## SnGe3Se4, isolated sheet
HSE06@PBE results
calculated bandgap: 1.48 eV

## NiPt (space group P-6m2), (11-20) surface, 9.4 Å film
vdW-DF-cx results
work function: 4.94 eV

## ZrHf3Se5Te3 (space group Pm, monoclinic), chlorine substitutional on selenium (site 2 of 5), 1-in-10 replacement
PBE results
remark: doubtful
net spin magnetization integrated over the cell: 0.000 Bohr magnetons
highest spin magnetic moment among all atomic sites: 0.000 Bohr magnetons

## WNbC (space group P4/nmm, tetragonal), zirconium substitutional on niobium, 1-in-8 replacement
PBEsol results
N(E) within ~0.4 eV of E_F: 0.450 states/eV per atom